DFT results

Formula	System	Theory	Remark	Result
HCl adsorbed at 4.5 nm⁻² on hydroxylated bixbyite In2O3(111) bearing 3.4 bridge-bonded OH per nm²	1.78 nm² cell	r²SCAN+rVV10	a rebuilt layer, which a real surface needn't reach	average Bader charge, before surface modification, on surface In atoms that receive 1 added Cl 1.93 e; average Bader charge on surface In atoms with 1 added Cl, after surface modification 1.94 e; mean interatomic distance, prior to modification, along the In–O back bonds that stay intact, for surface In binding 1 added Cl 2.184 Å; mean In–O back-bond length after modification, intact back bonds of surface In bonded to 1 added Cl 2.185 Å
amine-functionalized monoclinic HfO2(001) with 3.8 NH2/nm² and 3.8 OH/nm², both in bridging sites, after HF adsorption at 5.7 molecules/nm²	1.05 nm² cell	r²SCAN+rVV10	a rebuilt layer, which a real surface needn't reach; the starting surface has a lower form	average Bader charge before modification on lifted surface N bonded to 1 added H -1.33 e; post-modification mean Bader charge, lifted surface N bonded to 1 added H -1.12 e